ωB97M-V/SMD//B3LYP-D4 with no outer waters run on aqueous-phase [TeO(H3SiO4)2(OH)3]−, octahedral, singlet, ligand bound by 2 O, protonated at O ×6; ligand, in any protonation state: silicate finished: IAO charge on Te = 2.82 e, mean IAO group charge of a coordinated H3SiO4 unit = -0.65 e, IAO group charge averaged over the hydroxide ligands = -0.49 e, IAO-derived charge on the oxo (=O) ligand = -1.05 e, partial charge on the most positive H atom from intrinsic atomic orbital analysis = 0.430 e